{"formula": "Mg3Ag4In", "sg": "#166", "xc": "DFT-PBEsol", "volume [Å³/atom]": 18.0}
{"formula": "Ir3In", "sg": "#221", "xc": "MS2", "DOS within ~0.2 eV of EF [states/eV per atom]": 1.021}
{"formula": "Mn5ZnO8", "sg": "#216", "xc": "DFT-PBEsol", "remark": "doubtful", "DOS within ~0.4 eV of EF [states/eV per atom]": 0.610, "spin polarisation near the Fermi level [%]": -59.68, "highest spin magnetic moment among all atomic sites [μ_B]": 4.023}
{"formula": "GaB2N3", "sg": "#42", "xc": "r²SCAN+rVV10", "formation energy from the elements [eV atom⁻¹]": -0.94}